Computed values

compound, symmetry, system, theory, DOS within ~0.4 eV of E_F [states/eV per atom]
intermetallic SrYIr4, "F-43m, cubic", "neutral Ir on the Y site, 24-atom cell", vdW-DF3-opt1, 0.893
intermetallic TaMo2, "P4/mmm, tetragonal", "neutral vacant Mo site (next to 10 Mo and 4 Ta), 24-atom cell", DFT-PBEsol, 0.686
titanium tantalum silicide Ti2TaSi6, "C222, orthorhombic", -, DFT-PBEsol, 0.317
niobium tungsten molybdenum sulfide NbW2MoS8, "P1, triclinic", "Bi replacing W (site 1 of 2), 1 in 6", HSE06+D3(BJ), 0.160